Calculated properties

compound; symmetry; case; functional; remark; result
Mg4RhPd2Au; R-3m; -; HSE; doubtful: it includes the strain energy of another functional's geometry; formation energy per atom -0.7 eV atom⁻¹
auricupride (AuCu3); -; (311) surface plane, 5.6 Å thick film; DFT-LDA; doubtful; electronic density of states near the Fermi level (within about 0.2 eV) 0.373 states/eV per atom
SrLaCuSe3; P21/m; -; SG4; -; electron effective mass 0.54 m₀
B4PAs2Sb; R3m; Ge atom occupying a B lattice site (next to 4 As), on 1 of 16 sublattice sites; r2SCAN+rVV10; doubtful: it includes the strain energy of another functional's geometry; energy of substitution 2.2 eV